DFT results

tetragonal RuCuCaGe2 [I-4m2]; optB86b-vdW; volume 17.7 Å³/atom
rhombohedral ordered Ga0.5Al0.5N [R3m], -1% uniaxial strain parallel to [11-20]; HSE06; calculated band gap 4.00 eV
hexagonal MgCaGe [P63/mmc]; LDA; density of states within about 0.2 eV of the Fermi level 0.153 states/eV per atom
Mg2Al2S2Se3 [P-3m1]; r²SCAN+D3(BJ); volume 21.8 Å³/atom
tetragonal Ru2GeAl [P4/mmm]; LDA; formation energy -0.46 eV/atom
tetragonal PtRh2ScB [P4/mmm]; PET-OMat-S (machine-learned potential); elastic constant C44 49.39 GPa; Poisson's ratio (Hill average) 0.324; longitudinal speed of sound in a polycrystal 5.310 km/s; transverse speed of sound in a polycrystal 2.707 km/s; elastic Debye temperature 371.8 K
monoclinic ordered Ta0.5Nb0.5As2 [Cm]; r²SCAN; lowest optical phonon at the zone centre (negative if imaginary) 132.6 cm⁻¹
Y2ZnGa3Al4 [P-4m2]; HSE06; formation energy -0.39 eV/atom